Compound & Space group & System & Theory & Remark & Result \\
\hline
HfO2 (hafnium(IV) oxide) & No. 29 & C_{O}-C_{O}, C1-symmetric defect at the 4-fold O site, q = +1 & HSE06 at r2SCAN's lattice & - & d(C–C) at the defect 1.307 angstrom \\
4H-SiC & P63mc & vanadium (V, which isn't a vacancy) on Si's site next to interstitial C, 4H polytype, charge +1, C3v symmetry & r²SCAN & the ground state's spin is unsure & d(C–C) at the defect 1.323 angstrom; total magnetic moment (spin contribution) 2 μB \\